Computed values

With LAK on r2SCAN geometries, we obtain for an O atom (bonded to 1 In, 1 Ga and 1 Zn; 3.30 Å from the defect) at interstitial H (charge -1; as a hydroxyl; nearest metals Ga at 2.4 Å, Zn at 2.6 Å, In at 2.8 Å, Ga at 3.1 Å and Zn at 3.3 Å) in amorphous InGaZnO4 (remark: such values missed their lab check; a learned potential made the glass; metals trap two of the electrons, and in HSE06 such forms are almost never as stable as charge +1; includes a lasting rearrangement of the glass) a ¹⁷O quadrupolar coupling constant C_Q of -4.31 MHz.
With HSE06 hybrid DFT, we obtain for osmium incorporated on the zirconium sublattice (Os_{Zr}) in monoclinic ZrO2 (total magnetization (μB): 2 for q = +2, 3 for q = +1) (remark: a lower electronic state was found; the carrier changes its orbital on the way; the host also self-traps holes; from an extrapolated curve; such barriers missed their lab check, and real ones can be far lower) a classical hole capture barrier at charge +1 from the configuration coordinate diagram of 0.00 eV.
With a collision-limit estimate on ωB97M-V//PBE0-D3(BJ), we obtain for the gas-phase reaction AlBr3(C2H4) → AlBr3 + C2H4 (remark: not checked against measurements) a log10 of the upper-bound first-order rate constant (s⁻¹) in the high-pressure limit at 200 °C of 11.3, a log10 of the upper-bound first-order rate constant (s⁻¹) in the high-pressure limit at 300 °C of 12.3 and a log10 of the upper-bound first-order rate constant (s⁻¹) in the high-pressure limit at 400 °C of 13.0.
Calculations on the band of the bend of CH bonded to two C (mixed with the C-C stretch of CH bonded to two C; the 5th highest in wavenumber of 9 such; one mode per cell) at the reacting site after the step OH* + aniline → NHPh* + H2O on hydroxylated (-111)-oriented monoclinic HfO2 surface with 2.3 × 10¹⁴ terminal and 2.3 × 10¹⁴ bridging OH per cm² (1.3 nm² supercell) with rev-vdW-DF2 (remark: such values missed their lab check in r2SCAN+rVV10; the product may have lower forms) yield an ω_harm of 1067 1/cm.